Calculated properties

| crystal | symmetry | system | method | result |
|---|---|---|---|---|
| B2 CoAl | Pm-3m | Zn substituting for Al, 1 in 16 | BEEF-vdW | average DOS within approximately ±0.4 eV of the Fermi level 0.473 states/eV per atom |
| RbSr2O6I | R-3 | bromine-on-iodine substitution (Br_I), site fraction 1/4 | HSE | substitutional energy 4.8 eV |
| LiAlSe2 | Pna2_1 | neutral vacancy on the selenium sublattice (V_Se) (site 2 of 2), supercell size: 32 atoms, reference: pure elements | r²SCAN | formation enthalpy 3.7 eV |
| Zr2Ir3PtSi4 | P-4m2 | - | r2SCAN+rVV10 | average DOS within approximately ±0.4 eV of the Fermi level 0.361 states/eV per atom |